With PBE+D3(BJ), we obtain for monoclinic As₄S₃Se₃ [Cm, No. 8] (-2.25% biaxial strain parallel to (100)) a longest As–X distance (X = first-shell neighbor) of 2.777 Å and an out-of-plane strain ε_⊥ for the (100) orientation of 1.604 %.

With GGA-PBE, we obtain for orthorhombic InAlAsP [Pmm2, No. 25] (+2% strain applied along the [100] axis) a longest As–X distance (X = first-shell neighbor) of 2.646 Å and a ⟨ε_⊥⟩ of -0.523 %.

Calculations on monoclinic InGaAl₂AsSb₃ [Pm, No. 6] (+1% strain applied along the [010] axis) with r²SCAN yield a longest As–X distance (X = first-shell neighbor) of 2.577 Å and a ⟨ε_⊥⟩ of -0.238 %.

With GGA-PBE, we obtain for Ga6PNAs3Sb [Cm] (-0.5% biaxial strain in the (010) plane) a longest As–X distance (X = first-shell neighbor) of 2.476 Å and an out-of-plane strain ε_⊥ for the (010) orientation of 0.317 %.

With GGA-PBEsol, we obtain for monoclinic InGa₂AlAs₄ [Pm, No. 6] (+1.6% strain applied along the [010] axis) a longest As–X distance (X = first-shell neighbor) of 2.621 Å and a ⟨ε_⊥⟩ of -0.404 %.

With GGA-PBEsol, we obtain for orthorhombic TiWAs₂ [Imm2, No. 44] (-0.5% biaxial strain parallel to (010)) a longest As–X distance (X = first-shell neighbor) of 2.574 Å and an out-of-plane strain ε_⊥ for the (010) orientation of 0.488 %.

Calculations on monoclinic WAs₂ [C2/m, No. 12] (-1.5% strain applied along the [100] axis) with GGA-PBE yield a longest As–X distance (X = first-shell neighbor) of 2.971 Å and a ⟨ε_⊥⟩ of 0.349 %.

With GGA-PBE, we obtain for monoclinic LiCa₄GaAs₄ [Cm, No. 8] (+0.8% strain applied along the [001] axis) a longest As–X distance (X = first-shell neighbor) of 3.111 Å and a ⟨ε_⊥⟩ of -0.194 %.

Calculations on monoclinic NbAs₂ [C2/m, No. 12] (+1% strain applied along the [100] axis) with GGA-PBEsol yield a longest As–X distance (X = first-shell neighbor) of 3.064 Å and a ⟨ε_⊥⟩ of -0.205 %.

Calculations on orthorhombic Al₃P₂As [Imm2, No. 44] (+2% strain applied along the [001] axis) with GGA-PBEsol yield a longest As–X distance (X = first-shell neighbor) of 2.460 Å and a ⟨ε_⊥⟩ of -0.659 %.

With GGA-PBEsol, we obtain for monoclinic AlBAs₂ [Cm, No. 8] (+1% biaxial strain parallel to (001)) a longest As–X distance (X = first-shell neighbor) of 2.616 Å and an out-of-plane strain ε_⊥ for the (001) orientation of -0.624 %.

With GGA-PBEsol, we obtain for SrCaNi4As4 [C2/m] (+2% uniaxial strain along [100]) a longest As–X distance (X = first-shell neighbor) of 2.731 Å and a ⟨ε_⊥⟩ of -0.472 %.

With GGA-PBEsol, we obtain for monoclinic Al₂PAs [Cm, No. 8] (under an applied pressure of 3 GPa) a longest As–X distance (X = first-shell neighbor) of 2.430 Å and a volume strain ε_V of -3.449 %.

With GGA-PBEsol, we obtain for monoclinic BaGa₂As₂ [P2₁/c, No. 14] (-4.5% biaxial strain parallel to (010)) a longest As–X distance (X = first-shell neighbor) of 2.565 Å and an out-of-plane strain ε_⊥ for the (010) orientation of 3.967 %.

With GGA-PBE, we obtain for monoclinic K₄Na₄SiGe₃As₈ [C2, No. 5] (-2.4% biaxial strain parallel to (001)) a longest As–X distance (X = first-shell neighbor) of 2.499 Å and an out-of-plane strain ε_⊥ for the (001) orientation of 2.548 %.

With GGA-PBE, we obtain for orthorhombic InAlAsSb [Pmm2, No. 25] (-1.2% biaxial strain parallel to (001)) a longest As–X distance (X = first-shell neighbor) of 2.676 Å and an out-of-plane strain ε_⊥ for the (001) orientation of 1.200 %.

With GGA-PBEsol, we obtain for GeAs2S2Te2 [Cm] (at 4 GPa) (remark: doubtful: the result may have an error that comes from the set-up or the analysis) a longest As–X distance (X = first-shell neighbor) of 2.997 Å.

With GGA-PBE, we obtain for InGaPAs [Pmm2] (+2.4% uniaxial strain along [010]) a longest As–X distance (X = first-shell neighbor) of 2.637 Å and a ⟨ε_⊥⟩ of -0.545 %.

With GGA-PBE, we obtain for orthorhombic In₂Ga₃N₂As₃ [Imm2, No. 44] (-1% strain applied along the [100] axis) a longest As–X distance (X = first-shell neighbor) of 2.601 Å and a ⟨ε_⊥⟩ of 0.280 %.

With GGA-PBE, we obtain for orthorhombic ZnSnPAs [Pmm2, No. 25] a longest As–X distance (X = first-shell neighbor) of 2.637 Å.

Calculations on orthorhombic RhCoAs [Pnma, No. 62] (+1.2% strain applied along the [010] axis) with GGA-PBE yield a longest As–X distance (X = first-shell neighbor) of 2.678 Å and a ⟨ε_⊥⟩ of -0.424 %.

Calculations on monoclinic Zn₂As₂O₇ [C2/m, No. 12] (+1.2% biaxial strain parallel to (010)) with GGA-PBE yield a longest As–X distance (X = first-shell neighbor) of 1.750 Å and an out-of-plane strain ε_⊥ for the (010) orientation of -1.293 %.

With GGA-PBE, we obtain for Al3GaSb2As2 [Fmm2] a longest As–X distance (X = first-shell neighbor) of 2.546 Å.

With PBE+D3(BJ), we obtain for monoclinic CdAsTe₃ [C2/m, No. 12] (-3% biaxial strain parallel to (001)) a longest As–X distance (X = first-shell neighbor) of 2.570 Å and an out-of-plane strain ε_⊥ for the (001) orientation of 1.671 %.

With GGA-PBEsol, we obtain for monoclinic Ga₅AlAs₆ [Cm, No. 8] (-0.8% strain applied along the [001] axis) a longest As–X distance (X = first-shell neighbor) of 2.466 Å and a ⟨ε_⊥⟩ of 0.200 %.

Calculations on orthorhombic RuSbAs [Pmn2₁, No. 31] (-2% biaxial strain parallel to (010)) with GGA-PBE yield a longest As–X distance (X = first-shell neighbor) of 2.688 Å and an out-of-plane strain ε_⊥ for the (010) orientation of 0.888 %.

Calculations on orthorhombic In₃Ga₂P₃As₂ [Imm2, No. 44] (+0.75% biaxial strain parallel to (010)) with LDA yield a longest As–X distance (X = first-shell neighbor) of 2.589 Å and an out-of-plane strain ε_⊥ for the (010) orientation of -0.484 %.

With GGA-PBE, we obtain for monoclinic Ga₆PAs₂Sb₃ [Pm, No. 6] (+0.75% strain applied along the [001] axis) a longest As–X distance (X = first-shell neighbor) of 2.537 Å and a ⟨ε_⊥⟩ of -0.167 %.

With rVV10, we obtain for monoclinic VSnAs₂Cl₂ [P2/m, No. 10] (under an applied pressure of 1.5 GPa) a longest As–X distance (X = first-shell neighbor) of 2.522 Å and a volume strain ε_V of -3.003 %.

Calculations on In6AlPAs6 [Cm] (+2% biaxial strain in the (010) plane) with r²SCAN yield a longest As–X distance (X = first-shell neighbor) of 2.690 Å and an out-of-plane strain ε_⊥ for the (010) orientation of -1.230 %.

Calculations on monoclinic In₃GaP₂As₂ [Cm, No. 8] (+0.8% biaxial strain parallel to (010)) with GGA-PBE yield a longest As–X distance (X = first-shell neighbor) of 2.679 Å and an out-of-plane strain ε_⊥ for the (010) orientation of -0.490 %.

Calculations on orthorhombic VAsCl [Amm2, No. 38] (-1.5% biaxial strain parallel to (100)) with PBE+D3(BJ) yield a longest As–X distance (X = first-shell neighbor) of 2.587 Å and an out-of-plane strain ε_⊥ for the (100) orientation of 0.941 %.